First-principles data

compound	space group	functional	density of electronic states g(E) within roughly 0.4 eV on either side of the Fermi level [states/eV per atom]
TaCo3	#139	GGA-PBEsol	1.263